When the (0001) surface of Mo2Cr (P-3m1) (13.2 Å film) is calculated with DFT (LDA) (remark: doubtful: it includes the strain energy of another functional's geometry), the E_surf is 3.36 J/m².
When a v_Te (q = 0) center (next to 4 Ni) in AuNi5Te8 (I-4m2) (supercell size: 28 atoms, reference: pure elements) is calculated with DFT-HSE06 (remark: doubtful: it includes the strain energy of another functional's geometry), the defect formation enthalpy ΔHf is 1.44 eV.
We ran PET-MAD-S 1.6 (machine-learned potential) on Sr5Ga2Bi (I4/mcm) and found that its elastic constant C44 is 21.31 GPa and its polycrystalline Poisson's ratio ν (Hill average) is 0.253.
We ran DFT-PBEsol on a (010) thin film of Ti4Fe2As3 (~11 Å thick ({10-10} of the parent hexagonal lattice)) and found that its unit-cell parameter a is 3.456 Å, its lattice parameter b is 6.574 Å, its average distance from each atom to its closest neighbor is 2.470 Å and its separation of the outermost nuclei along the surface normal is 9.826 Å.
When the ScHfTaO6 (100) surface (P4_2nm) (7.2 Å thick film) is calculated with DFT-HSE06, the average distance from each atom to its closest neighbor is 1.949 Å, the slab thickness d between the centres of the outermost atoms is 6.829 Å and the min. internuclear distance is 1.853 Å.
When Sn substituting for Ge in Cu2GeS3 (Imm2) (1 in 5) is calculated with DFT-HSE06 (remark: doubtful: it includes the strain energy of another functional's geometry), the ΔE_sub is -0.02 eV.
When a (110) thin film of Nb2IrPd (thickness: approx. 8 Å) is calculated with vdW-DF2, the mean density of states in a window of roughly ±0.2 eV centred on EF is 0.926 states/eV per atom.
When Ti3Sn (Pm-3n) is calculated with DFT (LDA), the mean density of states in a window of roughly ±0.4 eV centred on EF is 1.554 states/eV per atom.
We ran DFT-r2SCAN on the MgPbSnS3 (11-20) surface (P3m1) (4.0 Å thick film) (remark: doubtful: it includes the strain energy of another functional's geometry) and found that its E_surf is 0.13 J/m².
We ran DFT-HSE06 on a v_Au (q = 0) center in ZrCo4Au (F-43m) (supercell size: 24 atoms) and found that its mean density of states in a window of roughly ±0.4 eV centred on EF is 0.380 states/eV per atom, its near-EF spin polarization is -22.42 % and its largest single-site spin moment (m_max) is 2.053 μ_B.
When a S_Se center (next to 2 Bi, 3 In and 1 La) in LaIn2BiSe4 (P2/m) (1 in every 16 substituted) is calculated with r2SCAN-L (remark: doubtful: it includes the strain energy of another functional's geometry), the ΔE_sub is -0.11 eV.
We ran SevenNet-0 (machine-learned potential) on a S_As center (site 1 of 2) in Al4As3Sb (I-42m) (1 in every 15 substituted) and found that its ΔE_sub is -0.46 eV.
When a neutral Pd vacancy in Ti4Fe3Pd (P4/mmm) (32-atom cell, from the pure elements) is calculated with MACE-MPA-0 (machine-learned potential), the defect formation enthalpy ΔHf is 1.58 eV.
When FeSbTe (Pnma) is calculated with DFT-PBEsol (remark: not the ground state), the enthalpy of formation is 0.33 eV per atom.
When Y2AgZn4Al3 (C222) is calculated with BEEF-vdW (remark: doubtful), the mean density of states in a window of roughly ±0.4 eV centred on EF is 0.396 states/eV per atom.
When Sn5GeSe12 (C2) is calculated with PET-OMat-S+D3(BJ) (machine-learned potential), the G_Hill is 8.07 GPa, the VRH Young's modulus is 20.56 GPa, the highest Γ-point phonon frequency of the simulation cell is 280.2 cm⁻¹, the mixing energy relative to GeSe2 and SnSe2 in the Fdd2 structure is 4.301 meV per atom, the polycrystalline Poisson's ratio ν (Hill average) is 0.273 and the longitudinal sound velocity vl (polycrystalline) is 2.398 km s⁻¹.
We ran r2SCAN+rVV10 on a Zr_Nb center in diniobium carbide (P-3m1) (1 in every 18 substituted) and found that its ΔE_sub is -0.02 eV.
We ran DFT-HSE06 on the CsNa5Bi2 (11-20) surface (P3m1) (13.6 Å thick film) and found that its electron affinity (EA) is 3.00 eV.
When a v_Rh (q = 0) center in La2Rh3Ge (P6_3/mmc) (supercell size: 36 atoms, reference: pure elements) is calculated with SevenNet-0 (machine-learned potential), the defect formation enthalpy ΔHf is 1.70 eV.
When Mo6IrCu (Pm-3) is calculated with r2SCAN+SOC, the mean density of states in a window of roughly ±0.4 eV centred on EF is 0.948 states/eV per atom.
We ran DFT (LDA) on a Cr_Ca center in cubic calcium fluoride (1 in every 8 substituted) and found that its net μ_spin per cell is 4 μ_B and its largest single-site spin moment (m_max) is 3.993 μ_B.
We ran DFT-PBEsol on Ba2Sr2Ca3 (P-1) and found that its mean atomic volume is 47.9 Å³/atom.
When the gallium(II) sulfide (001) surface (Pnnm) (10.9 Å thick film) is calculated with DFT-r2SCAN, the IP is 5.60 eV. Experimentally, GaS (P63/mmc) has an ionisation energy of 6.5 eV.
We ran r2SCAN+D3(BJ)-ATM on Si substituting for Mg in wolframite-type MgMoO4 (P2/c) (25% Si) and found that its net μ_spin per cell is 2 μ_B and its largest single-site spin moment (m_max) is 0.502 μ_B.
We ran DFT-PBEsol on Se substituting for S (next to 4 Mg) in Mg2HgZnS4 (R3m) (6.25% Se) and found that its calculated widest gap in the density of states around EF is 1.053 eV and its calculated ε(lowest unoccupied) − ε(highest occupied) is 1.053 eV.
We ran r2SCAN+SOC on a neutral Ta vacancy (next to 8 Mo) in TaMo (P4mm) (24-atom cell) and found that its mean density of states in a window of roughly ±0.4 eV centred on EF is 0.809 states/eV per atom.
When the SrPtIn (001) surface (P2_13) (14.0 Å thick film) is calculated with DFT-HSE06, the mean density of states in a window of roughly ±0.2 eV centred on EF is 0.410 states/eV per atom.
We ran r2SCAN+rVV10 on the W3Cr2 (110) surface (P4/mmm) (8.6 Å thick film) and found that its calculated E_gap is 0.00 eV.
We ran DFT-HSE06 on the BeZn2Se2Te (11-20) surface (P3m1) (8.0 Å thick film) and found that its calculated minimum direct band gap is 2.994 eV.
When a W_Nb center in Sr3Nb4O12 (Im-3) (1 in every 8 substituted) is calculated with vdW-DF2, the mean density of states in a window of roughly ±0.4 eV centred on EF is 0.234 states/eV per atom.
When Cu substituting for Pt (site 1 of 3) in Y2Pt4Al3Sn (C222) (1 in 12) is calculated with DFT-PBEsol, the unit-cell parameter a is 5.993 Å, the lattice parameter b is 5.877 Å, the unit-cell parameter c is 10.59 Å, the average bond length at the dopant site (4 nearest neighbors) is 2.443 Å and the atomic volume change ΔΩ/Ω0 is 0.058 %.
When the Ti5WGe2Si2 (100) surface (Cmmm) (5.3 Å thick film) is calculated with DFT-PBEsol, the E_surf is 2.01 J/m².